Relaxed structures from a DFT study of interstitial Li at the Si core of the 30° Shockley partial in SiC (F-43m)

They can include metastable forms and reference structures, such as a clean host or a free molecule. Learned potentials proposed many of the starting structures, and made any amorphous part.

The defect in the dipole's cell (C288LiSi288, charge -1), relaxed in r2SCAN:
577
Lattice="16.4965 -15.1155 0.7512 15.6266 15.1155 -0.6638 0 0 12.3218" pbc="T T T"
C 9.609 7.228 -0.276
Si 20.335 5.349 -0.17
C 20.321 7.228 -0.174
Si 11.404 7.848 -0.191
Si 22.089 7.864 -0.227
C 11.427 9.745 -0.17
Si 13.271 2.824 -0.094
C 13.223 4.71 -0.147
C 18.572 4.715 -0.129
Si 15.001 5.336 -0.126
C 14.987 7.224 -0.136
Si 16.765 7.85 -0.131
C 16.772 9.737 -0.105
Si 13.222 10.366 -0.109
Si 18.548 10.362 -0.123
C 18.569 12.248 -0.069
Si 11.668 0.3 0.042
C 13.271 12.261 -0.036
Si 15.071 12.896 -0.017
C 9.974 -0.364 0.117
Si 9.991 -2.25 0.232
Si 20.621 -2.191 0.176
C 22.521 -5.332 0.31
C 24.326 -2.75 0.319
Si 8.253 -4.812 0.369
Si 24.313 -4.687 0.378
C 8.273 -2.992 0.364
C 6.463 -5.389 0.455
Si 4.707 -2.233 0.55
Si 26.205 -2.226 0.68
C 4.734 -0.337 0.66
Si 3.049 0.32 0.746
C 31.681 -0.322 0.846
Si 29.93 0.319 0.899
C 3.237 2.21 0.917
C 26.287 -0.286 0.963
Si 5.061 2.821 0.978
Si 26.528 2.911 1.144
C 5.1 4.713 1.06
C 26.548 4.775 1.173
Si 6.909 5.318 1.188
Si 8.712 7.867 1.238
C 7.368 -0.5 1.263
C 8.786 2.145 1.318
C 24.754 2.376 1.271
C 10.525 4.701 1.325
Si 22.991 5.394 1.288
C 22.983 7.259 1.296
Si 10.569 2.808 1.384
Si 21.266 2.85 1.399
C 15.902 4.711 1.422
C 21.235 4.731 1.362
Si 12.316 5.329 1.378
Si 17.676 5.338 1.412
C 12.305 7.223 1.362
C 17.657 7.224 1.404
Si 14.094 7.847 1.403
Si 19.431 7.85 1.378
C 14.107 9.74 1.431
C 19.43 9.732 1.399
Si 15.894 10.366 1.447
C 23.125 -0.295 1.474
Si 19.596 0.32 1.548
C 14.18 2.195 1.469
C 19.515 2.205 1.459
Si 15.951 2.823 1.469
C 15.934 12.259 1.51
Si 17.722 12.894 1.498
C 12.525 -0.325 1.62
C 17.845 -0.318 1.579
Si 9.004 0.27 1.573
Si 14.282 0.309 1.581
C 14.4 -12.902 1.696
Si 16.187 -12.27 1.675
C 16.232 -10.381 1.734
Si 18.021 -9.753 1.745
Si 16.224 -4.718 1.741
C 16.174 -2.834 1.689
Si 12.613 -2.209 1.708
Si 17.943 -2.205 1.682
Si 24.74 0.599 1.708
Si 12.694 -9.729 1.783
C 12.692 -7.852 1.801
C 18.034 -7.863 1.767
Si 14.469 -7.227 1.769
Si 19.824 -7.238 1.802
C 14.448 -5.346 1.756
C 19.815 -5.346 1.78
Si 10.89 -4.731 1.82
Si 21.603 -4.716 1.826
C 10.856 -2.852 1.784
C 21.562 -2.819 1.756
Si 7.36 -2.301 1.844
Si 23.337 -2.172 1.798
C 23.417 -7.886 1.917
Si 9.136 -7.242 1.899
C 9.124 -5.376 1.912
C 25.222 -5.329 1.959
Si 5.576 -4.761 2.01
C 5.589 -2.891 2.039
Si 27.033 -4.747 2.116
Si 5.798 0.275 2.116
C 27.083 -2.846 2.21
Si 28.898 -2.221 2.269
C 2.189 -0.326 2.279
Si 0.444 0.316 2.329
C 29.026 -0.323 2.417
Si 27.301 0.328 2.519
C 5.988 2.153 2.509
C 27.376 2.228 2.651
Si 25.661 5.396 2.736
Si 7.818 2.745 2.781
Si 23.882 2.972 2.841
C 7.814 4.663 2.763
C 23.875 4.815 2.821
Si 9.606 5.319 2.838
C 9.609 7.227 2.805
C 22.166 2.23 2.937
C 13.22 4.706 2.934
Si 20.337 5.353 2.91
C 14.988 7.224 2.945
C 20.323 7.233 2.906
Si 11.403 7.848 2.89
Si 16.767 7.851 2.949
Si 22.092 7.872 2.853
C 11.425 9.746 2.914
Si 22.223 0.34 3.035
C 11.483 2.183 2.966
C 16.855 2.198 3.019
Si 13.264 2.819 2.988
Si 18.613 2.833 2.994
C 18.573 4.717 2.95
Si 15 5.335 2.954
C 16.778 9.741 2.975
Si 13.218 10.367 2.975
Si 18.558 10.367 2.958
C 18.6 12.259 3.009
C 15.191 -0.321 3.126
C 20.494 -0.308 3.108
Si 11.586 0.303 3.134
Si 16.941 0.313 3.105
C 13.265 12.262 3.051
Si 15.062 12.896 3.067
C 17.059 -12.904 3.204
Si 18.858 -12.273 3.216
C 13.512 -2.84 3.247
C 18.857 -2.832 3.244
Si 15.272 -2.204 3.216
C 9.791 -0.343 3.217
Si 13.532 -12.261 3.257
C 13.567 -10.374 3.307
C 18.906 -10.384 3.286
Si 20.704 -9.762 3.34
Si 15.349 -9.745 3.284
C 15.356 -7.86 3.305
Si 17.137 -7.231 3.304
C 11.787 -5.355 3.345
C 17.123 -5.347 3.289
Si 13.554 -4.719 3.297
Si 18.902 -4.717 3.303
Si 9.946 -2.217 3.317
Si 20.625 -2.192 3.26
C 10.032 -7.86 3.413
C 20.723 -7.867 3.355
Si 11.804 -7.229 3.353
Si 22.516 -7.239 3.429
C 22.524 -5.33 3.392
C 24.335 -2.75 3.405
C 6.455 -5.371 3.536
Si 8.218 -4.731 3.456
Si 24.315 -4.683 3.464
C 8.179 -2.815 3.456
Si 4.768 -2.242 3.626
Si 26.178 -2.188 3.742
C 4.946 -0.349 3.717
Si 3.148 0.304 3.809
C 31.655 -0.323 3.931
Si 29.91 0.319 3.992
Si 24.774 0.537 4.017
C 3.26 2.198 3.99
C 26.42 -0.317 4.057
Si 5.076 2.81 4.051
C 5.106 4.708 4.132
Si 26.539 2.911 4.23
C 26.551 4.776 4.254
Si 6.911 5.316 4.265
Si 8.712 7.866 4.318
C 8.751 2.126 4.417
C 24.78 2.357 4.356
C 10.518 4.691 4.408
C 21.232 4.733 4.442
Si 22.986 5.402 4.377
C 12.303 7.22 4.442
C 22.98 7.265 4.378
C 14.182 2.195 4.547
C 19.51 2.207 4.538
Si 10.555 2.794 4.471
Si 15.952 2.823 4.547
Si 21.261 2.85 4.481
C 15.903 4.71 4.502
Si 12.313 5.324 4.459
Si 17.676 5.337 4.492
C 17.656 7.223 4.485
Si 14.093 7.845 4.483
Si 19.43 7.849 4.459
C 14.107 9.739 4.51
C 19.428 9.729 4.484
Si 15.894 10.366 4.526
C 23.193 -0.274 4.595
Si 14.285 0.308 4.643
Si 19.588 0.32 4.632
C 15.936 12.259 4.586
Si 17.724 12.895 4.57
C 12.532 -0.328 4.668
C 17.838 -0.318 4.661
C 14.395 -12.901 4.778
Si 16.183 -12.268 4.756
C 16.23 -10.38 4.815
Si 18.019 -9.749 4.826
C 18.034 -7.861 4.848
C 14.448 -5.345 4.839
Si 16.224 -4.718 4.822
C 10.857 -2.857 4.839
C 16.173 -2.834 4.771
C 21.575 -2.81 4.837
Si 12.613 -2.211 4.775
Si 17.942 -2.204 4.763
Si 8.932 0.262 4.824
Si 12.696 -9.728 4.865
C 12.693 -7.852 4.883
Si 14.469 -7.227 4.851
Si 19.825 -7.236 4.882
C 19.817 -5.342 4.86
Si 10.892 -4.734 4.886
Si 21.607 -4.709 4.906
Si 23.362 -2.149 4.87
C 23.418 -7.888 4.995
Si 9.135 -7.243 4.961
C 9.125 -5.379 4.958
C 25.221 -5.333 5.04
Si 5.572 -4.766 5.103
Si 7.338 -2.294 5.106
Si 27.026 -4.736 5.197
C 5.577 -2.9 5.152
C 27.062 -2.838 5.284
C 2.2 -0.323 5.324
Si 28.88 -2.214 5.354
Si 0.45 0.316 5.386
Si 5.721 0.292 5.37
C 29.009 -0.317 5.522
Si 27.261 0.338 5.61
C 5.955 2.177 5.607
C 7.339 -0.489 5.684
C 27.38 2.231 5.737
C 7.808 4.671 5.845
Si 25.654 5.395 5.815
Si 7.799 2.76 5.872
Si 23.886 2.923 5.9
C 23.877 4.789 5.893
Si 9.605 5.32 5.919
C 9.61 7.226 5.884
Si 22.089 7.866 5.935
C 11.499 2.184 6.044
C 22.157 2.23 6.012
C 13.223 4.709 6.014
C 18.571 4.715 6.031
Si 15.001 5.336 6.035
Si 20.335 5.35 5.991
C 14.987 7.224 6.025
C 20.321 7.228 5.987
Si 11.403 7.849 5.969
Si 16.765 7.849 6.03
C 11.426 9.746 5.99
Si 18.548 10.362 6.038
Si 22.241 0.347 6.097
C 16.852 2.197 6.1
Si 13.271 2.824 6.067
Si 18.611 2.832 6.075
C 16.772 9.737 6.056
Si 13.22 10.367 6.053
C 18.569 12.247 6.092
C 13.268 12.261 6.126
Si 15.068 12.896 6.145
C 15.175 -0.32 6.208
C 20.498 -0.304 6.174
Si 11.668 0.3 6.203
Si 16.933 0.312 6.186
C 17.062 -12.905 6.279
Si 13.53 -12.262 6.341
Si 18.861 -12.275 6.29
C 13.501 -2.836 6.328
C 18.856 -2.832 6.322
Si 15.264 -2.203 6.296
Si 20.625 -2.188 6.331
C 9.974 -0.364 6.278
C 13.568 -10.375 6.388
C 18.907 -10.386 6.361
Si 20.705 -9.767 6.417
Si 15.348 -9.746 6.366
C 15.356 -7.861 6.386
C 20.723 -7.871 6.434
Si 11.799 -7.226 6.434
Si 17.137 -7.232 6.385
C 11.777 -5.349 6.426
C 17.123 -5.348 6.369
Si 13.548 -4.717 6.377
Si 18.901 -4.717 6.382
Si 9.991 -2.25 6.393
C 10.023 -7.849 6.494
Si 22.515 -7.243 6.508
C 22.52 -5.336 6.473
Si 8.253 -4.811 6.531
Si 24.311 -4.687 6.542
C 8.273 -2.992 6.525
C 24.323 -2.763 6.483
C 6.462 -5.387 6.616
Si 4.707 -2.233 6.711
Si 26.146 -2.179 6.812
C 4.734 -0.338 6.821
Si 3.049 0.319 6.908
C 31.682 -0.322 7.008
C 26.305 -0.287 7.113
Si 29.93 0.317 7.062
C 3.236 2.21 7.078
Si 5.061 2.821 7.138
C 5.099 4.712 7.22
Si 26.523 2.899 7.3
C 26.545 4.768 7.333
Si 6.908 5.316 7.349
C 7.368 -0.5 7.424
C 24.749 2.354 7.415
Si 22.988 5.397 7.449
Si 8.712 7.863 7.398
C 8.786 2.145 7.479
Si 10.569 2.808 7.545
C 10.525 4.7 7.486
C 21.233 4.731 7.523
Si 12.316 5.329 7.539
C 12.305 7.223 7.522
C 22.981 7.261 7.458
Si 19.431 7.85 7.539
C 23.084 -0.311 7.641
C 14.18 2.195 7.63
C 19.512 2.206 7.62
Si 15.951 2.823 7.629
Si 21.263 2.848 7.556
C 15.902 4.71 7.583
Si 17.675 5.337 7.573
C 17.657 7.223 7.565
Si 14.094 7.847 7.563
C 14.107 9.74 7.591
C 19.43 9.732 7.561
Si 15.893 10.366 7.607
C 17.843 -0.319 7.739
Si 9.004 0.27 7.734
Si 14.282 0.308 7.742
Si 19.595 0.319 7.703
Si 24.722 0.53 7.715
C 15.934 12.259 7.671
Si 17.721 12.894 7.659
Si 16.187 -12.27 7.837
C 16.171 -2.835 7.848
Si 17.939 -2.205 7.839
C 12.525 -0.325 7.781
C 14.401 -12.903 7.858
C 16.231 -10.382 7.895
Si 18.02 -9.754 7.906
Si 12.692 -9.733 7.943
C 18.033 -7.865 7.928
Si 14.468 -7.229 7.93
C 14.446 -5.347 7.916
C 19.811 -5.349 7.94
Si 16.222 -4.719 7.9
C 10.856 -2.852 7.945
C 21.553 -2.826 7.916
Si 12.613 -2.209 7.869
Si 23.328 -2.168 7.926
C 12.691 -7.855 7.961
Si 19.823 -7.241 7.962
Si 10.89 -4.731 7.98
Si 21.598 -4.719 7.984
Si 7.36 -2.301 8.005
C 23.417 -7.889 8.077
Si 9.135 -7.242 8.06
C 9.124 -5.376 8.073
C 25.222 -5.339 8.117
Si 5.576 -4.761 8.172
C 5.589 -2.89 8.201
Si 27.027 -4.737 8.27
Si 5.798 0.275 8.278
C 27.063 -2.837 8.35
Si 28.884 -2.221 8.425
C 2.188 -0.326 8.441
Si 0.443 0.316 8.491
C 29.024 -0.323 8.581
Si 27.293 0.322 8.667
C 5.988 2.152 8.669
C 27.374 2.223 8.812
Si 7.818 2.745 8.943
C 7.814 4.663 8.924
Si 25.66 5.392 8.894
Si 23.881 2.961 8.98
C 23.874 4.807 8.976
Si 9.606 5.318 8.999
C 9.609 7.225 8.965
Si 11.403 7.849 9.049
Si 22.092 7.872 9.014
C 11.483 2.183 9.127
C 22.162 2.227 9.097
Si 13.264 2.819 9.149
C 13.219 4.706 9.095
C 18.573 4.717 9.111
Si 15 5.335 9.115
Si 20.337 5.353 9.07
C 14.988 7.224 9.105
C 20.323 7.233 9.068
Si 16.767 7.851 9.11
C 11.424 9.748 9.069
C 16.778 9.741 9.136
Si 13.217 10.367 9.133
Si 18.558 10.367 9.118
Si 22.21 0.337 9.182
C 16.854 2.198 9.18
Si 18.612 2.833 9.154
C 13.262 12.262 9.207
C 18.6 12.259 9.17
Si 15.06 12.896 9.225
C 15.191 -0.322 9.287
C 20.484 -0.312 9.272
Si 11.586 0.303 9.295
Si 16.941 0.313 9.266
C 17.058 -12.905 9.366
Si 13.529 -12.264 9.417
Si 18.857 -12.274 9.377
C 18.905 -10.386 9.447
Si 15.347 -9.747 9.445
C 17.119 -5.35 9.449
C 13.511 -2.841 9.408
C 18.846 -2.836 9.403
Si 15.271 -2.204 9.377
Si 20.607 -2.197 9.406
C 9.791 -0.343 9.378
C 13.566 -10.376 9.467
Si 20.703 -9.764 9.501
C 15.354 -7.862 9.466
C 20.721 -7.87 9.516
Si 11.803 -7.231 9.514
Si 17.135 -7.234 9.465
C 11.786 -5.357 9.505
Si 13.553 -4.72 9.458
Si 18.897 -4.721 9.462
C 24.326 -2.769 9.545
Si 9.946 -2.217 9.478
C 10.032 -7.863 9.574
Si 22.514 -7.245 9.589
C 22.519 -5.337 9.551
Si 8.218 -4.731 9.617
Si 24.313 -4.697 9.615
C 8.179 -2.816 9.617
C 6.455 -5.371 9.697
Si 4.768 -2.242 9.787
Si 26.172 -2.199 9.889
C 4.946 -0.349 9.878
Si 3.148 0.304 9.97
Si 24.767 0.556 10.049
C 31.653 -0.323 10.093
Si 29.907 0.319 10.15
C 26.396 -0.321 10.221
C 3.26 2.198 10.152
Si 5.076 2.81 10.212
C 5.106 4.707 10.293
Si 26.536 2.908 10.384
C 26.549 4.773 10.414
Si 6.911 5.316 10.426
C 24.775 2.348 10.499
Si 22.989 5.395 10.535
C 22.981 7.26 10.538
Si 8.712 7.864 10.479
C 8.751 2.126 10.579
Si 10.555 2.794 10.632
Si 21.26 2.851 10.638
C 10.518 4.691 10.569
C 21.232 4.732 10.603
Si 12.313 5.325 10.619
C 12.303 7.22 10.602
C 17.656 7.222 10.646
Si 14.093 7.845 10.643
Si 19.43 7.849 10.62
C 19.427 9.729 10.645
C 23.197 -0.288 10.746
C 14.182 2.194 10.708
C 19.51 2.205 10.7
Si 15.952 2.823 10.709
C 15.903 4.71 10.663
Si 17.676 5.337 10.653
C 14.107 9.739 10.67
Si 15.894 10.366 10.686
C 15.936 12.259 10.745
Si 17.724 12.895 10.731
C 12.532 -0.328 10.829
C 17.836 -0.319 10.825
Si 14.285 0.308 10.804
Si 19.584 0.319 10.793
C 14.392 -12.902 10.939
Si 16.181 -12.269 10.917
C 16.171 -2.835 10.932
Si 12.613 -2.212 10.937
Si 17.939 -2.205 10.924
C 16.228 -10.381 10.976
Si 18.018 -9.751 10.987
Si 12.695 -9.73 11.025
C 12.692 -7.853 11.044
C 18.031 -7.863 11.009
Si 14.468 -7.228 11.012
Si 19.822 -7.241 11.043
C 14.447 -5.346 11
C 19.81 -5.349 11.021
Si 10.891 -4.735 11.047
Si 16.222 -4.719 10.983
C 10.857 -2.857 11
C 21.541 -2.828 10.988
Si 23.3 -2.212 10.961
Si 8.932 0.262 10.985
Si 9.135 -7.245 11.121
C 9.125 -5.38 11.119
Si 21.597 -4.726 11.063
C 23.418 -7.888 11.156
C 25.221 -5.332 11.199
Si 5.572 -4.767 11.264
C 5.577 -2.9 11.314
Si 7.338 -2.294 11.267
Si 27.03 -4.744 11.354
C 27.07 -2.844 11.442
Si 28.886 -2.216 11.511
C 2.2 -0.323 11.485
Si 0.45 0.316 11.546
Si 5.721 0.292 11.531
C 29.001 -0.317 11.682
C 7.339 -0.489 11.845
Si 27.257 0.346 11.77
C 5.955 2.177 11.768
C 27.373 2.234 11.898
Si 7.799 2.76 12.034
C 7.808 4.672 12.006
Si 25.656 5.395 11.975
Si 23.891 2.913 12.057
C 23.88 4.781 12.053
Si 9.604 5.32 12.081
Li 24.573 -0.699 12.178
C 11.499 2.184 12.205
C 22.159 2.232 12.171
Si 18.611 2.832 12.236
C 20.5 -0.308 12.337
Si 16.932 0.312 12.349
Si 22.225 0.362 12.257
C 16.853 2.197 12.262
C 17.062 -12.905 12.44
C 15.175 -0.32 12.37
Si 13.529 -12.261 12.501
Si 18.861 -12.275 12.451
C 13.567 -10.375 12.549
C 18.907 -10.385 12.521
Si 15.348 -9.746 12.526
C 15.356 -7.861 12.547
Si 17.137 -7.232 12.546
C 17.122 -5.348 12.531
Si 13.548 -4.717 12.539
Si 18.9 -4.719 12.545
C 13.501 -2.836 12.49
C 18.856 -2.833 12.485
Si 15.265 -2.203 12.459
Si 20.706 -9.767 12.578
C 20.723 -7.87 12.595
Si 11.799 -7.226 12.595
C 11.777 -5.349 12.587
C 10.023 -7.85 12.654
Si 22.516 -7.243 12.669
